Q: What does HSE06 give for trigonal Ba2LaS3 (barium lanthanum sulfide) (P-3m1)?
A: The elastic stiffness c33 is 91.56 GPa, the elastic stiffness c44 is 43.39 GPa, the νH is 0.259, the longitudinal sound speed in the polycrystalline material is 4.573 km/s, the transverse elastic wave velocity in the polycrystal is 2.610 km/s and the Debye temperature from elastic wave velocities is 278.8 K.

Task: estimate the HSE06 result for orthorhombic RbLiCl2 (rubidium lithium chloride) (Cmcm).
Answer: computed energy gap 6.52 eV

Q: What does GGA-PBEsol give for tetragonal BeMg3O4 (beryllium magnesium oxide) (I-42m)?
A: The εs is 6.8.

Q: What does rMS-RPBEl give for Ta2ZrCN2 (Pm)?
A: The computed energy gap is 0.00 eV.

Task: estimate the LAK result for SrTa2Si2C (P4/mmm).
Answer: formation energy -0.44 eV per atom

Task: estimate the LDA result for tetragonal CsKH2Br4 (I422) (on the lattice of CsKH2Cl4) (remark: without LO-TO splitting).
Answer: top zone-centre optical mode 1296 cm^-1

Task: estimate the r²SCAN result for CsNaLiTaS4 (I-4) (at 3 GPa).
Answer: a-axis length 6.879 Å, c-axis lattice parameter 8.545 Å, ρ 3.877 g/cm3, nearest-neighbor distance averaged over all atoms 2.489 Å, shortest S–neighbor distance in the first coordination shell 2.267 Å and maximum distance from S to its first-shell neighbors 2.478 Å

Q: What does r²SCAN give for Al7P6As (R3m)?
A: The ρ is 2.555 g/cm3, the nearest-neighbor distance averaged over all atoms is 2.376 Å, the a-axis length is 3.894 Å, the c-axis lattice parameter is 66.77 Å and the average of the 4 shortest interatomic distances from the Al site is 2.385 Å.